Simulation summary

We ran HISS on an O vacancy with added N near the interface of amorphous Al2O3 on bixbyite In2O3(001) (5.2 Å into the amorphous Al2O3 from interface 1) (remark: one site in one model; a metastable level in HSE06; includes a wider rearrangement of the stack; the same calculation in HSE06 missed its lab check) and found that its transition level above valence band of bixbyite In2O3 (+1/0) is 2.50 eV.